| crystal | system | theory | remark | magnitude of the difference between its faces' vacuum levels [eV] |
|---|---|---|---|---|
| isolated slab with 6 metal-atom layers built from bulk P21/c HfO2 in the (001) orientation | HCl uptake: 2 per 26 Å² per face | LDA on r2SCAN+rVV10 geometries | not checked against measurements; sensitive to the arrangement of H | 0.00 |